First-principles data

* α-HgI2 (space group No. 137), sheet, N = 3 layers: PBEsol+D3(BJ) ionisation energy 6.00 eV
* Sb3GaSe3STe2, sheet: HSE06 hybrid DFT (remark: doubtful) ionisation energy 5.14 eV
* PbCdO2 (space group No. 99), sheet, N = 2 layers: DFT-LDA (remark: doubtful) ionisation energy 3.87 eV
* ZnMgO2(11-20) surface (space group No. 156), thickness t = 4.9 Å: PBEsol+D3 ionisation energy 5.38 eV
* MnNa2Cl4(0 1 0) surface (space group No. 55), thickness t = 5.9 Å: DFT (PBEsol) ionisation energy 5.15 eV
* GaIn2As3(1 0 0) surface (space group No. 119), thickness t = 8.4 Å: DFT (PBEsol) ionisation energy 4.88 eV
* tetragonal LaOBiS2, sheet, N = 2 layers: r2SCAN meta-GGA ionisation energy 5.29 eV
* MoSeTe (space group No. 164), sheet, N = 3 layers: PBE+D2 (remark: doubtful) ionisation energy 4.89 eV
* Si2CN4(1 0 0) surface (space group No. 41), thickness t = 5.5 Å: HSE06@PBE ionisation energy 7.30 eV
* Hg2SSe (space group P3m1), (11-20) surface, 4.3 Å film: DFT (PBEsol) ionisation energy 5.54 eV
* Te, (0001) film, with a thickness of about 12 Å: r2SCAN+D3(BJ) ionisation energy 5.36 eV
* BN (space group No. 187), sheet, N = 4 layers: HSE06@PBE (remark: doubtful) ionisation energy 6.67 eV
* BPC2(1 1 0) surface (space group No. 17), thickness t = 11.4 Å: vdW-DF-cx ionisation energy 5.09 eV
* 1T-SnSe2, sheet, N = 2 layers: PBE+D3 ionisation energy 5.93 eV
* LaSO (space group Cmce), (110) surface, 10.7 Å film: r2SCAN+D3(BJ) ionisation energy 3.80 eV
* SnGeHf2O6, sheet: PBE0@PBE (remark: doubtful) ionisation energy 6.99 eV